First-principles data

| compound | symmetry | theory | result |
|---|---|---|---|
| NbTcSi | P-62m, #189 | r²SCAN | unscreened Drude plasma frequency ħω_p 2.76 eV; unscreened plasma energy (minimum over polarisation directions) 2.18 eV; lowest plasmon excitation energy 21.99 eV; solar absorptance of an opaque sample 44 %; luminous transmittance of a 10 nm thick film 14 %; hyperbolic spectral bandwidth Δ(ħω) 0.00 eV |
| LaY2Ir2PtZn3 | Amm2 | r²SCAN | unscreened Drude plasma frequency ħω_p 3.45 eV; unscreened plasma energy (minimum over polarisation directions) 2.93 eV; lowest plasmon excitation energy 13.38 eV; localized surface plasmon resonance quality factor −ε1/ε2 at 633 nm 0.22; solar absorptance of an opaque sample 39 %; luminous transmittance of a 10 nm thick film 25 % |
| Cu2InGa2 | P63/mmc, #194 | r²SCAN | unscreened Drude plasma frequency ħω_p 7.44 eV; unscreened plasma energy (minimum over polarisation directions) 6.58 eV; lowest plasmon excitation energy 13.03 eV; localized surface plasmon resonance quality factor −ε1/ε2 at 633 nm 0.69; solar absorptance of an opaque sample 20 %; luminous transmittance of a 10 nm thick film 14 % |
| CaLaRh4In2 | P-6m2, #187 | r²SCAN | unscreened Drude plasma frequency ħω_p 3.27 eV; unscreened plasma energy (minimum over polarisation directions) 2.61 eV; lowest plasmon excitation energy 10.32 eV; localized surface plasmon resonance quality factor −ε1/ε2 at 633 nm 0.20; solar absorptance of an opaque sample 40 %; luminous transmittance of a 10 nm thick film 26 % |